First-principles data

In2Ir2La [I4/mmm, tetragonal], (100) slab, film 4.3 angstroms in thickness / r²SCAN+SOC (remark: doubtful: it includes the strain energy of another functional's geometry) / surface energy: 1.09 J/m²
TaHfVC3 [I4mm, tetragonal], (100) slab, film 6.3 angstroms in thickness / PET-MAD-S 1.6 (machine-learned potential) / surface energy: 3.38 J/m²
Lu2BiO2 [I4/mmm], (101) surface, 10.9 Å film / MACE-MPA-0 (machine-learned potential) / surface energy: 0.70 J/m²
Ni4CaSi6 [I-42m, tetragonal], (001) slab, film 12.6 angstroms in thickness / r²SCAN+rVV10 / surface energy: 1.40 J/m²
Pd2Al [Pnma], (100) surface, 8.1 Å film / WC (remark: doubtful: it includes the strain energy of another functional's geometry) / surface energy: 1.93 J/m²
imiterite (Ag2HgS2) [P21/c], (100) surface, 11.6 Å film / DFT-PBEsol / surface energy: 0.50 J/m²
AlNiTh [P-62m, hexagonal], (10-10) slab, film 18.0 angstroms in thickness / DFT-r2SCAN / surface energy: 1.59 J/m²
Ni5Ge [Cmme, orthorhombic], (110) slab, film 4.0 angstroms in thickness / AM05 (remark: doubtful: it includes the strain energy of another functional's geometry) / surface energy: 2.28 J/m²
Sn3Ni2 [P63/mmc, hexagonal], (0001) slab, film 18.5 angstroms in thickness / DFT-r2SCAN / surface energy: 0.91 J/m²
SnIrLa [P-62m, hexagonal], (10-10) slab, film 19.3 angstroms in thickness / DFT-r2SCAN / surface energy: 1.15 J/m²
Zn3Ti [P63/mmc, hexagonal], (0001) slab, film 6.4 angstroms in thickness / DFT-PBEsol / surface energy: 1.64 J/m²
SnAuSbTe3 [P21/m, monoclinic], (010) slab, film 6.4 angstroms in thickness / DFT-r2SCAN (remark: doubtful: it includes the strain energy of another functional's geometry) / surface energy: 0.17 J/m²